ligand-exchange pathway from Hf(CH3O)4 + Al(CH3)3 to Hf(CH3O)3(CH3) + Al(CH3O)(CH3)2 in the gas phase by r2SCAN-D4//ωB97X-D3(BJ) (remark: not checked against measurements) -> ΔrH(298 K) 23.3 kJ/mol
amorphous oxide with a metal composition of In:Ga:Zn = 1:3:2, O atom (bonded to 2 Ga and 1 Zn; 2.49 Å from the defect) at an O vacancy holding one H (charge -1; as H on metal; the missing O was bonded to 2 Ga and 1 Zn; nearest metals Zn at 1.2 Å, Ga at 1.8 Å, Ga at 2.2 Å, Zn at 3.1 Å and Zn at 3.6 Å) by LAK on r2SCAN geometries (remark: such values missed their lab check; a learned potential made the glass; metals trap two of the electrons, and in HSE06 such forms are almost never as stable as charge +1; includes a lasting rearrangement of the glass) -> ¹⁷O quadrupolar coupling constant C_Q 5.57 MHz
bulk solid phase of Ga2O3 (C2/m), etch reaction 1/2 Ga2O3(s) + 3 HCl(g) + 2 PMe3(g) → GaCl3(PMe3)2(g) + 1.5 H2O(g) by r2SCAN+rVV10 -> ΔE_rxn per atom removed (overall reaction) -2.39 eV
2,2,6,6-tetramethyl-3,5-heptanedione (enol) adsorbed on W(110), with half a layer of O in threefold hollows (2×1), coverage 0.59 per nm², intact by rev-vdW-DF2 (remark: not checked against measurements) -> binding energy to the surface (negative if bound) -0.95 eV
electron-attachment-induced cleavage of vapor-phase MoFCl3 into neutral MoFCl2 and the atomic chlorine anion by PBE0-D3(BJ)//ωB97X-D3(BJ) (remark: not checked against measurements) -> thermodynamic threshold energy at 0 K -0.13 eV
neutral N atom interacting with a neutral La atom in vacuum, lowest state found, impact parameter b = 0, vs. Ecm by scalar-relativistic PBE0 (remark: not checked against measurements) -> distance of closest approach at 1000 eV 0.4586 Å, distance of closest approach at 3000 eV 0.2968 Å
N on O's site in amorphous In-Ga oxide (In:Ga = 1:5), at an O site originally bonded to Ga at 1.87 Å, Ga at 1.91 Å, Ga at 1.92 Å by DFT (r2SCAN) (remark: a learned potential made the glass; not checked against measurements, and a related check on crystals missed; a single hole may be bound too weakly; one site in one model) -> correlation energy U including structural relaxation 0.30 eV
Be-doped polar orthorhombic ZrO2 (Pca2₁) with Be on 3.12% of cation sites and charge-compensating vacancies on 1.56% of O sites, zero stress, single Zr31BeO63 SQS cell, homogeneous polarization switching with polar and spacer layers interchanged by DFT (r2SCAN) (remark: the same calculation in r2SCAN+rVV10 missed its lab check; real films switch at far lower fields) -> Ec (intrinsic, max. path slope, forward) 7.1 MV/cm, Ec (intrinsic, max. path slope, backward) 8.0 MV/cm
Ge-O bond breaking by HF2⁻(aq) in GeO2 modeled as a Ge(OH)F2-OGe(OH)3 cluster, 3 extra explicit H2O, [etchant] = 1 M, associative pathway by ωB97M-V/SMD//B3LYP-D4 (remark: this method missed its lab check) -> free energy of adduct intermediate IM3 with respect to the isolated reactants at 25 °C -54.5 kJ/mol, fourth transition-state free energy with respect to infinitely separated reactants (germanium–oxygen bond cleavage, 25 °C) -33.0 kJ/mol, ΔG of the product complex vs. separated reactants (25 °C) -60.5 kJ/mol
one indium atom incorporated on the molybdenum sublattice of tetragonal MoSi2 at 5.0 Å below the silicon-terminated (112) face by r2SCAN+rVV10 on rescaled rev-vdW-DF2 geometries (remark: the same calculation in rev-vdW-DF2 missed its lab check on pure metals) -> substitution energy E_sub with InH3 gas minus 3/2 H2 as the In reservoir and solid Mo as the Mo reservoir 2.87 eV
gaseous VO2F⁻, doublet, anion of: fluorodioxovanadium by ωB97X-D3(BJ) -> zero point energy (ZPE) 0.202 eV
an isolated pair of neutral Sb and La atoms, lowest electronic state found by scalar-relativistic r2SCAN -> E(HOMO) at a distance of 0.8 Å -3.56 eV, E(HOMO) at a distance of 0.9 Å -3.32 eV, E(HOMO) at a distance of 1 Å -3.12 eV, E(HOMO) at a distance of 1.1 Å -2.59 eV, E(HOMO) at a distance of 1.2 Å -2.94 eV, E(HOMO) at a distance of 1.3 Å -2.86 eV
layered hexagonal (held flat) GaN with Sc on 41.7% of the cation sites, clamped to the wurtzite phase's (0001) plane at +2% biaxial strain, one quasi-random Ga28Sc20N48 cell by HSE06 on r2SCAN+rVV10 geometries (remark: not checked against measurements) -> valence-band maximum (VBM) position vs. that of the WZ film, with energies lined up at the anions 0.72 eV, E_CBM − E_CBM(wurtzite film), aligned at the anions 0.15 eV
Si-H-terminated α-cristobalite SiO2(101) (4.9 groups/nm²), reaction Si-H* + aniline → Si-NHPh* + H2, 10 Pa gas pressure, 1.63 nm² cell by transition-state theory on r2SCAN+rVV10 (remark: this method missed its lab check on sticking probabilities) -> activation energy of the reaction from the adsorbed state, from the local Arrhenius slope at 250 °C 1.74 eV, log10 of the pre-exponential factor for the reaction from the adsorbed state in s⁻¹ at 250 °C 11.9, log10[k(250 °C)/s⁻¹] for the adsorbed precursor state reacting -4.8, lg(k_rev/s⁻¹), T = 250 °C -12.1, log10 of the fraction of impinging molecules that react at 250 °C -18.1
gas-phase reaction Ba(EtCp)2 → Ba(EtCp) + EtCp by PBE0-D3(BJ) -> closest Ba···C distance to the leaving ligand in the undissociated reactant 2.894 Å, d_max(Ba-C) to the leaving ligand in the reactant 2.950 Å, sum of Wiberg-Mayer bond orders to the leaving ligand 0.37, q_Bader(leaving ligand) in the reactant -0.72 e, electronic dissociation energy to unrelaxed fragments 390 kJ/mol
amorphous oxide with a metal composition of In:Ga:Zn = 2:2:1, Zn atom (bonded to 4 O at 1.88 to 2.10 Å), melt-quench model no. 3, without defects by HSE06 on r2SCAN geometries (remark: such values missed their lab check; a learned potential made the glass) -> ⁶⁷Zn NMR quadrupolar coupling parameter C_Q -21.5 MHz